Simulation summary

crystal	symmetry	case	functional	result
NiCu5	C2/m	(100) surface, 6.1 Å film	DFT-PBEsol	surface formation energy 1.7 J/m²
Li6O2ClBr	P4/mmm	neutral vacant Li site (2-fold site), relative to the pure elements, supercell of 30 atoms	MACE-MPA-0 (machine-learned potential)	E_form 3.0 eV
WMo	-	(010) slab, around 9 Å thick, {110} surface in the parent cubic setting, substitutional Ta on the outermost Mo sites	DFT (LDA)	DOS near EF (about ±0.2 eV) 0.697 states/eV per atom
Sb4SeS2Te3	Cm	-	DFT-PBEsol	enthalpy of formation 0.0 eV per atom
(11-20) HfZr3N4 surface	P-6m2	film thickness 6.3 Å	DFT-PBEsol	work function 3.8 eV
Sn4S5TeSe2	-	2D form	DFT-PBE	average nearest-neighbor distance ⟨dNN⟩ 2.649 angstrom; z_max − z_min of the atomic positions 3.624 angstrom; a-axis lattice constant 3.772 angstrom; b lattice parameter 13.14 angstrom; average bond length from Se to its 3 closest atoms 2.721 angstrom; average bond length from Te to its 3 closest atoms 2.935 angstrom
(110) Heusler TiAlRu2 surface	Fm-3m	film thickness 6.4 Å	DFT-PBEsol	work function 4.7 eV
(100) HfZrC surface	Pmn21	film thickness 8.3 Å	DFT-r2SCAN	work function 3.1 eV
ZrTiAs2Br2	P2/m	-	PBE+D3(BJ)	mean interlayer distance 6.116 angstrom
VWSi2C4	P3m1	-	DFT-PBE	a-axis lattice constant 3.113 angstrom; c 10.93 angstrom
TaNbCN	P3m1	Zr replacing Nb, 25% Zr substitution	LAK	DOS near EF (about ±0.4 eV) 0.386 states/eV per atom
InGaSSe	R3m	-	HSE06@PBE	computed band gap 1.3 eV